First-principles data

At the r2SCAN meta-GGA level, ZnMg2As2 (P3m1) shows an electronic dielectric permittivity εel (r2SCAN meta-GGA) of 10.83.

At the r2SCANh level, cubic yttrium oxide shows an enthalpy of formation of -3.9 eV per atom. In the lab, it shows a formation enthalpy of -1900 kJ/mol, or -3.9 eV/atom (298 K).

At the Boltzmann equation in PET-MAD, on a structure that the potential relaxed and DFT didn't level, RuAsTe (P2_1/c) (temperature: 300) shows an average lattice thermal conductivity at 300 K from the Boltzmann transport equation with a machine-learned potential of 19.66 W m⁻¹ K⁻¹, a κph at 300 K along the most thermally conductive direction, from the BTE using a machine learning potential (MLP) of 20.31 W m⁻¹ K⁻¹, a min. principal κL (300 K, BTE, MLIP) of 18.36 W m⁻¹ K⁻¹, a MLIP-based Boltzmann-transport lattice thermal conductivity anisotropy (highest/lowest direction) at 300 K of 1.11, a κL,avg (300 K, isotopically pure, BTE, MLIP) of 21.27 W m⁻¹ K⁻¹ and an average fractional linewidth Γ/ω at T = 300 K from the phonon BTE with an ML potential of 0.25 %.

According to time-dependent r2SCAN, Cr4MnZnS8 (F-43m) has an energy of the dominant peak in the electron energy-loss spectrum from time-dependent DFT of 21.5 eV.

At the strained cells' stresses (r2SCAN+rVV10) level, SnP2S6 (R3) shows an AMSET input longitudinal modulus of 48 GPa.

According to r2SCAN meta-GGA, NiV3 (Pm-3n) has a square root of the Fermi-surface average of v_F² of 1.81 10⁵ m/s, a plasma energy along the a direction of 2.52 eV, a plasma frequency ωp along b of 2.52 eV and a ħω_p,c of 2.52 eV.

According to r2SCAN+rVV10, SrGa2Te4 (Cccm) has a bulk modulus B of 28 GPa.

According to Boltzmann equation in r2SCAN+rVV10, with Li's mass set to 107.9, chalcopyrite lithium indium telluride (I-42d) (temperature: 300, mass of: Li, mass: 107.9) has a coherence fraction κC/(κP + κC) at 300 K from r2SCAN BTE calculations with one element's mass modified of 2.95 %, a Γ_4ph/Γ_total of heat-carrying phonons at 300 K (r2SCAN, BTE, mass of one element changed) of 19.7 %, a mean free path Λ50 at which the normalized cumulative κ_lat reaches 0.5 (r²SCAN BTE, one element's mass modified, T = 300 K) of 72.9 nm, a κL along a at 300 K (BTE, r2SCAN, one element's mass modified) of 2.35 W m⁻¹ K⁻¹, a b-direction κph at 300 K from the Peierls–Boltzmann equation at the r²SCAN level, with one element assigned a different atomic mass of 2.35 W m⁻¹ K⁻¹ and a r²SCAN Boltzmann transport lattice thermal conductivity κ_lat along c at 300 K with an artificial mass for one element of 3.01 W m⁻¹ K⁻¹.